Simulation summary

Within DFT (LDA), a neutral hydrogen-site vacancy (V$_{\mathrm{H}}$) in AgF$_2$H (R$\bar{3}$m) (periodic cell with 32 atoms) is found to have a total spin moment per cell of 1 μ_B and a maximum local spin moment of 0.115 μ_B. Within TASK, BaCd(110) (Pm$\bar{3}$m) (8.8 Å thick) is found to have a vacuum work function of 1.71 eV. Ag substituting for Zn in Mg2ZnO3 (P-3m1) (1 in 4) was studied in DFT-PBEsol, where its calculated max. energy gap near E$_F$ equals 1.362 eV and its calculated HOMO-LUMO gap equals 0.118 eV. Within DFT (LDA), platinum at the cadmium position (Pt$_{\mathrm{Cd}}$) in stannite Cu$_2$CdSnS$_4$ (substitution level 1/4) (remark: doubtful) is found to have a total spin moment per cell of 0.005 μ_B. Cerium at the yttrium position (Ce$_{\mathrm{Y}}$) in 2H-YCuO$_2$ (substitution level 1/8) was studied in DFT-HSE06 (remark: doubtful), where its calculated max. energy gap near E$_F$ equals 2.299 eV. In the lab, undoped YCuO2 (phase not stated) shows an optical gap of 3.5 eV. A sheet of CaZnAsCl (R-3m) (1 layer) was studied in r²SCAN+D4, where its calculated minimum direct band gap equals 1.349 eV. Within DFT-PBEsol, the (10-10) surface of MgSc2B6 (P6/mmm) (18.6 Å film) is found to have a surface energy σ of 3.11 J/m^2. Manganese at the aluminum position (Mn$_{\mathrm{Al}}$) in B2 CoAl (with 6.25% manganese) was studied in DFT-r2SCAN, where its D(E) averaged from about 0.4 eV below to about 0.4 eV above E$_F$ equals 0.370 states/eV per atom, its spin polarization around the Fermi energy equals 48.27 %, its total spin moment per cell equals 6.373 μ_B and its maximum local spin moment equals 3.462 μ_B. A (100) thin film of PdAu$_4$In (around 9 Å in thickness, indices relative to the ordered structure's axes, outermost Au exchanged for Ag) was studied in DFT-PBEsol, where its vacuum work function equals 4.40 eV. Nitrogen at the carbon position (N$_{\mathrm{C}}$) in Ti$_3$TaC (C2/m) (substitution level 1/6) was studied in DFT-HSE06, where its substitution energy E$_{sub}$ equals -1.98 eV. Within r²SCAN+rVV10, Mo substituting for Cu in PtCu3 (Pm-3m) (1 in 24) is found to have a D(E) averaged from about 0.4 eV below to about 0.4 eV above E$_F$ of 0.377 states/eV per atom. Sr$_2$CaZn$_3$Sn$_4$ (P$\bar{4}$m2) was studied in DFT-r2SCAN, where its lattice parameter along the a axis equals 4.704 angstrom and its c equals 12.05 angstrom. Zr4PtGa (I422) was studied in rev-vdW-DF2, where its D(E) averaged from about 0.2 eV below to about 0.2 eV above E$_F$ equals 1.071 states/eV per atom. Within HSE06+D3(BJ), Ta2ReS5Se (Cm) (remark: doubtful: it includes the strain energy of another functional's geometry) is found to have a heat of formation of -1.12 eV atom⁻¹. The neutral hydrogen interstitial (H$_{\mathrm{i}}$) in Y$_4$InSe$_3$ (I4/mmm) (relative to the pure elements, supercell of 32 atoms) was studied in DFT-r2SCAN, where its formation enthalpy equals 0.24 eV. A neutral Sn vacancy (site 1 of 3) in Ca2RhIr3Sn4 (P-4m2) (30-atom cell) was studied in r²SCAN+SOC, where its D(E) averaged from about 0.4 eV below to about 0.4 eV above E$_F$ equals 0.468 states/eV per atom. Within r²SCAN+SOC, Ta$_2$WMo (Fm$\bar{3}$m) is found to have a D(E) averaged from about 0.4 eV below to about 0.4 eV above E$_F$ of 0.738 states/eV per atom. PtPd$_6$Ag$_2$(100) (C2/m) (8.3 Å thick) was studied in TM, where its vacuum work function equals 4.74 eV. Within DFT-PBEsol, TiCo (Pm$\bar{3}$m) is found to have a lattice parameter along the a axis of 2.940 angstrom. In experiments on it, a = 2.986 Å (CsCl type). Within DFT-HSE06, selenium at the oxygen position (Se$_{\mathrm{O}}$) (site 3 of 3) in ZrMo$_2$O$_8$ (C2/m) (substitution level 1/48) is found to have a calculated max. energy gap near E$_F$ of 2.619 eV and a calculated HOMO-LUMO gap of 2.619 eV. Within DFT-PBEsol, a neutral aluminum-site vacancy (V$_{\mathrm{Al}}$) (site 2 of 2) in TiAl$_2$ (P6$_3$/mmc) (36-atom cell, Ti-rich growth conditions) is found to have a formation enthalpy of 0.44 eV. Cu substituting for Zn in MgCdZnSe3 (Cm) (1 in 6) was studied in DFT-HSE06, where its calculated max. energy gap near E$_F$ equals 1.314 eV, its calculated HOMO-LUMO gap equals 0.787 eV, its total spin moment per cell equals 1 μ_B and its maximum local spin moment equals 0.484 μ_B. Within BEEF-vdW, a neutral sulfur-site vacancy (V$_{\mathrm{S}}$) (site 2 of 6) in Hg$_5$ZnS$_6$ (P3m1) (relative to the pure elements, supercell of 36 atoms) (remark: doubtful: it includes the strain energy of another functional's geometry) is found to have a formation enthalpy of 0.58 eV. Mg$_5$Sb(100) (Cmmm) (11.1 Å thick) was studied in PBEsol+D3(BJ), where its vacuum work function equals 3.72 eV.